PET-OMat-S (machine-learned potential) run on BiSbSeTe₂ in No. 1, neutral missing tellurium atom (site 4 of 4), 30-atom supercell, referenced to the pure elements finished: formation energy = 1.54 eV
rev-vdW-DF2 run on PbSnZnSe3 in P3m1, neutral Pb vacancy, 24-atom cell, from the pure elements finished: formation energy = 0.96 eV